Simulation summary

FePt₄Au (P4/mmm); DFT-r2SCAN; mean atoms-in-molecules (AIM) charge on Fe 0.87 e; mean atoms-in-molecules (AIM) charge on Pt -0.23 e; mean atoms-in-molecules (AIM) charge on Au 0.05 e
MgH2P2O6·4H2O (P-1); r2SCAN+rVV10; mean atoms-in-molecules (AIM) charge on Mg 1.79 e; mean atoms-in-molecules (AIM) charge on H 0.64 e; mean atoms-in-molecules (AIM) charge on P 3.05 e; mean atoms-in-molecules (AIM) charge on O -1.43 e
Y₃Pd₅Al (Imma); DFT-r2SCAN; mean atoms-in-molecules (AIM) charge on Y 1.74 e; mean atoms-in-molecules (AIM) charge on Pd -1.37 e; mean atoms-in-molecules (AIM) charge on Al 1.62 e
SrAg₂AsS₄ (I222); DFT-r2SCAN; mean atoms-in-molecules (AIM) charge on Ag 0.39 e; mean atoms-in-molecules (AIM) charge on Sr 1.60 e; mean atoms-in-molecules (AIM) charge on As 0.94 e; mean atoms-in-molecules (AIM) charge on S -0.83 e
Ca₃Ag₂Ge₃ (Cmcm); DFT-r2SCAN; mean atoms-in-molecules (AIM) charge on Ca 1.39 e; mean atoms-in-molecules (AIM) charge on Ag -0.62 e; mean atoms-in-molecules (AIM) charge on Ge -0.97 e
Ti6Ga2C (P4/mmm); DFT-r2SCAN; mean atoms-in-molecules (AIM) charge on Ti 0.92 e; mean atoms-in-molecules (AIM) charge on Ga -1.63 e; mean atoms-in-molecules (AIM) charge on C -2.28 e
La₂Ir₄ZnGa₃ (P4̄m2); DFT-r2SCAN; mean atoms-in-molecules (AIM) charge on La 1.67 e; mean atoms-in-molecules (AIM) charge on Ir -1.23 e; mean atoms-in-molecules (AIM) charge on Zn 0.32 e; mean atoms-in-molecules (AIM) charge on Ga 0.42 e
Sr₅Bi₂As (Pnma); r2SCAN+rVV10; mean atoms-in-molecules (AIM) charge on Sr 1.30 e; mean atoms-in-molecules (AIM) charge on Bi -2.05 e; mean atoms-in-molecules (AIM) charge on As -2.10 e
Rb₂NpI₆ (R3̄); r2SCAN+rVV10; mean atoms-in-molecules (AIM) charge on Rb 0.86 e; mean atoms-in-molecules (AIM) charge on Np 1.90 e; mean atoms-in-molecules (AIM) charge on I -0.60 e
La4Pd12Ge (Im-3m); DFT-r2SCAN; mean atoms-in-molecules (AIM) charge on La 1.55 e; mean atoms-in-molecules (AIM) charge on Pd -0.53 e; mean atoms-in-molecules (AIM) charge on Ge 0.14 e
Y2Rh5InAl2 (P4/mbm); DFT-r2SCAN; mean atoms-in-molecules (AIM) charge on Y 1.72 e; mean atoms-in-molecules (AIM) charge on Rh -1.52 e; mean atoms-in-molecules (AIM) charge on In 0.48 e; mean atoms-in-molecules (AIM) charge on Al 1.83 e
Sr3CaI8 (R-3m); r2SCAN+rVV10; mean atoms-in-molecules (AIM) charge on Sr 1.54 e; mean atoms-in-molecules (AIM) charge on Ca 1.53 e; mean atoms-in-molecules (AIM) charge on I -0.77 e